crystal  case  theory  calculated band gap [eV]  experiment
chalcopyrite ZnGeAs2  +2.4% uniaxial strain along [100], other dimensions held  DFT-HSE06  0.83  unstrained ZnGeAs2 (chalcopyrite, I-42d): band gap = 1.16 eV